First-principles data

Formula; Symmetry; System; Functional; Remark; Hole mass (harmonic mean over directions) [m_e]
orthorhombic Ge2N2O; Cmc21, No. 36; +1% biaxial strain in the (001) plane, other dimensions held; PBEsol; doubtful; 1.596